Formula & System & Theory & Remark & ⁷¹Ga quadrupole coupling constant (C_Q) [MHz] \\
\hline
InGaZnO$_{4}$ in the amorphous state & Ga atom (bonded to 4 O; 2.91 Å from the defect) at interstitial H (charge -1; as H on metal; nearest metals Zn at 1.7 Å, In at 1.8 Å, Ga at 2.9 Å, Zn at 3.0 Å and In at 3.2 Å) & HSE06 on r2SCAN geometries & such values missed their lab check; a learned potential made the glass; usually not the lowest form at this charge; includes a lasting rearrangement of the glass; the sign means little, as η is near 1 & -7.5 \\